Simulation summary

## monoclinic Sc<sub>3</sub>Zn<sub>7</sub>Ga<sub>4</sub> (C2/m, #12)
r²SCAN results
absorption of a small sphere in water (400 to 700 nm): 12 μm²/μm³
absorption of a small sphere in water (700 to 1350 nm): 3.9 μm²/μm³

## LaScAgGa (F-43m)
r²SCAN results
absorption of a small sphere in water (400 to 700 nm): 15 μm²/μm³
absorption of a small sphere in water (700 to 1350 nm): 6.1 μm²/μm³